Computed values

We ran WC on W_Ag in 3R-silver indium oxide (site fraction 1/7) (remark: doubtful: the moment doesn't fit the electron count, so bands are partly filled on this k-mesh) and found that its total spin moment ms of the cell is 1.655 Bohr magnetons and its maximum spin magnetic moment on a single atom is 1.165 Bohr magnetons. We ran r²SCAN-L on Cu_Cd in wurtzite cadmium sulfide in P6₃mc (site fraction 1/18) and found that its total spin moment ms of the cell is 1 Bohr magnetons and its maximum spin magnetic moment on a single atom is 0.347 Bohr magnetons. When As_O (site 3 of 5) in B-type gadolinium oxide (site fraction 1/18) is calculated with TASK, the total spin moment ms of the cell is 85 Bohr magnetons and the maximum spin magnetic moment on a single atom is 6.775 Bohr magnetons. We ran HSE06 on Zn_In (next to 2 S and 2 Se) in AgIn₅S₄Se₄ in P-42m (site fraction 1/10) (remark: doubtful) and found that its total spin moment ms of the cell is 1 Bohr magnetons. We ran rev-vdW-DF2 on P_S in Sn₃S₂Se₄ in P-3m1 (site fraction 1/8) (remark: doubtful: the moment doesn't fit the electron count, so bands are partly filled on this k-mesh) and found that its total spin moment ms of the cell is 0.778 Bohr magnetons and its maximum spin magnetic moment on a single atom is 0.130 Bohr magnetons. When Fe_S in gallium(II) sulfide (GaS) in R-3m (site fraction 1/26) is calculated with r2SCAN, the total spin moment ms of the cell is 2 Bohr magnetons and the maximum spin magnetic moment on a single atom is 2.599 Bohr magnetons. When Al substituting for Ni in hcp Ni in P63/mmc (1 in 36) is calculated with r2SCAN (remark: doubtful), the total spin moment ms of the cell is 22.23 Bohr magnetons. We ran r2SCAN on Ca substituting for Y in NaYPO4F in C2/m (1 in 4) and found that its total spin moment ms of the cell is 1 Bohr magnetons and its maximum spin magnetic moment on a single atom is 0.126 Bohr magnetons. When Co substituting for Ag in AgZn2GaO4 in I-42m (1 in 4) is calculated with r2SCAN (remark: doubtful: the moment doesn't fit the electron count, so bands are partly filled on this k-mesh), the total spin moment ms of the cell is 2.949 Bohr magnetons and the maximum spin magnetic moment on a single atom is 2.546 Bohr magnetons. When the neutral vanadium self-interstitial in BeV₂O₆ in C2 (36 atoms per supercell) is calculated with SCAN+rVV10, the total spin moment ms of the cell is 5.001 Bohr magnetons. We ran HSE03 on Mn substituting for Fe in Ba3NbFe2O9 in P-3m1 (1 in 4) and found that its total spin moment ms of the cell is 17 Bohr magnetons and its maximum spin magnetic moment on a single atom is 4.127 Bohr magnetons. When Vac_Rb⁰ in rubidium carbodiimide (Rb₂CN₂) in C2/m (35 atoms per supercell) is calculated with r2SCAN, the total spin moment ms of the cell is 1 Bohr magnetons and the maximum spin magnetic moment on a single atom is 0.049 Bohr magnetons. When Hgᵢ⁰ in HgRhF₆ in R-3 (32 atoms per supercell) is calculated with AK13, the total spin moment ms of the cell is 1.999 Bohr magnetons and the maximum spin magnetic moment on a single atom is 0.438 Bohr magnetons. When a neutral Te vacancy in KScSeTe in R3m (28-atom cell) is calculated with MS1, the total spin moment ms of the cell is 1.961 Bohr magnetons and the maximum spin magnetic moment on a single atom is 0.199 Bohr magnetons. When Vac_N⁰ (site 3 of 3) in SrLa₂P₂N₆ in P-1 (33 atoms per supercell) is calculated with r²SCAN+D4, the total spin moment ms of the cell is 1 Bohr magnetons and the maximum spin magnetic moment on a single atom is 0.126 Bohr magnetons. We ran v2-sregTM on Sb_S (site 5 of 6) in anorpiment (arsenic trisulfide) in P-1 (site fraction 1/24) and found that its total spin moment ms of the cell is 1.012 Bohr magnetons and its maximum spin magnetic moment on a single atom is 0.325 Bohr magnetons.